PBEsol0 run on Ag2PbSiS2Se2 (space group C2) finished: calculated lowest direct band-gap energy E_dir = 2.451 eV
HSE06 run on Sr2AgCuS4 (space group C2/m) finished: calculated lowest direct band-gap energy E_dir = 1.269 eV
r2SCAN run on Rb2HfBr4I2 (space group C2/m), under uniaxial strain of -2.4% in the [010] direction finished: calculated lowest direct band-gap energy E_dir = 3.230 eV
HSE06 run on scheelite-type YVO4, under uniaxial strain of -2% in the [001] direction finished: calculated lowest direct band-gap energy E_dir = 4.384 eV; vs expt.: unstrained YVO4 (I41/amd): band gap = 3.7 eV (phosphor host, Eu activated)
DD-RSH-CAM run on Al4PAs2Sb (space group I-42m), under uniaxial strain of +1% in the [100] direction finished: calculated lowest direct band-gap energy E_dir = 1.776 eV
r2SCAN+SOC run on HgZnSe2 (space group Pmc21) finished: calculated lowest direct band-gap energy E_dir = 0.359 eV
HSE06 run on Al3GaO4 (space group P1), -1.2% uniaxial strain along [001] finished: calculated lowest direct band-gap energy E_dir = 3.743 eV
r2SCAN run on anti-Ruddlesden–Popper Ca4As2O (space group I4/mmm) finished: calculated lowest direct band-gap energy E_dir = 1.822 eV